Calculated properties

When a single Na adatom on the Al(100) surface is calculated with r2SCAN+rVV10 (remark: this method missed its lab check on barriers), the minimum activation energy for surface diffusion by hopping is 0.139 eV.
We ran r2SCAN+rVV10 on the etch step XeF2(g) → 2 F (each on 1 Ta) + Xe (on 1 Ta) (XeF2 breaking its Xe-F bond) on adsorbate-free TaC(100) (1.29 nm² cell) (remark: not checked against measurements; no saddle was found) and found that its Ea from the initial state of the path is 0.00 eV.
We ran HSE06 on the magnesium-fluorine pair (Mg_Ga–F_O) in beta-Ga2O3 (C2/m) (charge +1, spin 1/2, on the O site with 3 Ga at a mean 1.91 Å and the Ga site with 6 O at a mean 2.00 Å, about C1 symmetry, nucleus: O with 2 Ga at 1.92 to 2.11 Å and 1 Mg at 2.13 Å, with the most spin) and found that its net p-electron spin within the atom's projector augmented-wave sphere is 0.696 electrons.
We ran HSE06-D3(BJ)//r2SCAN+rVV10 with a ωB97M-V cluster correction on the reaction P(SiH3)3(g) + Cl* → P(SiH3)2* + SiH3Cl(g) (exchange with a surface group; the two bonds swap partners) at a surface Ge atom on Cl-terminated Ge(111) (1.25 nm² cell) (remark: not checked against measurements; a higher saddle may lie on the way; the saddle covers only part of the step) and found that its activation energy with respect to the adsorbed reactant is 1.91 eV, its ETS − E(separated reactants) is 1.51 eV, its reverse barrier from the adsorbed products is 1.88 eV and its energetic span δE, max(Ej − Ei) with state j after state i, desorption included is 1.91 eV.
When the reaction H2O2 + GeH(OH)(SiH3)2 → H2O + GeH(OOH)(SiH3)2 in aqueous solution (undissociated molecules at 1 mol/L in pure water, no explicit solvent) is calculated with DLPNO-CCSD(T)/CBS//B3LYP-D4 plus ωB97M-V/SMD solvation (remark: checked against only a few measurements), the Gibbs free energy change for the reaction at 25 °C is 1.5 kJ/mol.
When Al(CH3)F* on Al-terminated Ni2Al3(10-11) is calculated with rev-vdW-DF2, the shortest aluminum-aluminum bond from adsorbate to surface is 2.69 Å, the d_min(F–Al), adsorbate F to surface Al is 1.84 Å, the length of the Al–C bond in the adsorbed state is 1.96 Å, the length of the C–H bond in the adsorbed state is 1.10 Å and the length of the Al–F bond in the adsorbed state is 1.90 Å.
When SiMe2(NMe2)2 adsorbed on hydroxylated wurtzite ZnO(0001), with 5.6 bridging OH per nm² (coverage 0.92 per nm², intact) is calculated with r2SCAN+rVV10 (remark: the slab has an unscreened polarization field; a bond of the surface opens), the deformation energy of the surface is 1.65 eV, the deformation energy of the adsorbate is 2.43 eV, the E_int between the deformed adsorbate and surface is -5.52 eV and the nonlocal dispersion contribution to the adsorption energy is -0.83 eV.
When the ligand transfer F* + Al(CH3)3 → CH3* + AlF(CH3)2, which hands CH3 to a top Zr atom (originally bonded to 6 F) on (100) crystal plane of beta-phase ZrF4, as a surface (1.54 nm² cell) is calculated with ωB97M-V//r2SCAN+rVV10 (remark: not checked against measurements), the ΔE of the deepest bound state found vs. the separated reactants is -1.84 eV and the reaction energy from the strongest-bound state located to the separated products is 2.08 eV.
We ran r2SCAN on the lanthanum-fluorine pair (La_Hf–F_O) in baddeleyite-type HfO2 (charge 0, on the O site with 3 Hf at 2.04 to 2.14 Å) (remark: such values missed their lab check) and found that its initial-state shift in O 1s core-electron binding energy (ΔCEBE) from its perfect-crystal value, for a single atom 4.8 Å from the defect center is 0.32 eV and its initial-state shift in O 1s core-electron binding energy (ΔCEBE) from its perfect-crystal value, for a single atom 5.3 Å from the defect center is -0.20 eV.
We ran r2SCAN ΔSCF on r2SCAN+rVV10 geometries on a C atom (in C2H6In; bonded to 3 H and In; one of 2 alike) of the adsorbed product of the step O-H* + InMe3 → O-InMe2* + CH4 on GaN(0001), with OH on three in four of the top Ga atoms and H2O on the rest (coverage 0.95 per nm²) (remark: not checked against measurements; the slab has an unscreened polarization field; the surface is metastable, as it has a lower form; the product may have lower forms) and found that its shift in carbon 1s binding energy from that of carbon bonded to 3 H and In in trimethylindium vapour is -0.78 eV, its initial-state part of the C 1s shift relative to C bonded to 3 H and In in gaseous InMe3 is 0.27 eV and its ΔBE_FS(C 1s) vs. C bonded to 3 H and In in gas-phase In(CH3)3 is -1.05 eV.
We ran r2SCAN on interstitial H at the Σ3 (111)[1-10] symmetric tilt grain boundary in diamond-cubic Si (most stable interstitial site, charge -1, one solute atom per 1.16 nm²) (remark: not checked against measurements; no finite-size charge correction) and found that its solute segregation energy, referenced to an interstitial site in bulk Si (negative values favour segregation) is -0.19 eV.
We ran LAK on r2SCAN geometries on an O atom (bonded to 1 In, 1 Ga and 2 Zn; 3.23 Å from the defect) at interstitial H (charge -1; as a hydroxyl; nearest metals In at 2.6 Å, In at 2.6 Å, Zn at 2.8 Å, In at 2.9 Å and Zn at 3.1 Å) in amorphous mixed oxide of indium, gallium and zinc in the atomic proportions 2:1:2 (remark: such values missed their lab check; a learned potential made the glass; it may ionize in a larger cell; metals trap two of the electrons, and in HSE06 such forms are almost never as stable as charge +1) and found that its oxygen-17 quadrupolar coupling C_Q is 2.25 MHz.